Computed values

In experiments on FePd3 (Pm-3m), the band gap is 0 eV (a metal, no gap). DFT (PBEsol) predicts that L12 FePd₃ (spins alternating (111) planes) has a calculated band gap of 0.00 eV.